DFT results

We ran r2SCAN ΔSCF on r2SCAN+rVV10 geometries on a Ru atom (in C8H8O2Ru; bonded to 6 C, and to 2 Ru of the surface) of reacted tricarbonyl(1,3-cyclohexadiene)ruthenium (split into C8H8O2Ru (on Ru) and CO (on Ru)) on clean (0001) surface of ruthenium (adsorbate coverage of 0.99 per nm²) (remark: its lab check passed, but had no case like this; other products may be lower; less sure for a transition metal in a compound) and found that its Ru 3d5/2 core-electron binding energy (CEBE) from E$_{F}$ on a scale anchored to one measured line is 280.12 eV, its Ru 3d5/2 binding energy shift relative to the substrate peak is 0.13 eV, its ΔBE_initial(Ru 3d5/2) vs. substrate peak is -0.21 eV and its screening component of the substrate-referenced ruthenium 3d5/2 binding-energy shift is 0.34 eV.

We ran PBEsol ΔSCF on r2SCAN+rVV10 geometries on a surface Ru atom (bonded to 6 Al and 4 Ru, and to Cl of the adsorbate; 0.1 Å above the adsorbate-free surface's top heavy atom) beside reacted HCl (split into Cl (on Al and Ru) and H (on Ru)) on bare RuAl(110) surface (adsorbate coverage of 1.00 per nm²) (remark: its lab check passed, but had no case like this; its calibration, in a metal, may not carry over; other products may be lower) and found that its Ru 3d5/2 core-electron binding energy (CEBE) from E$_{F}$ on a scale anchored to one measured line is 278.69 eV.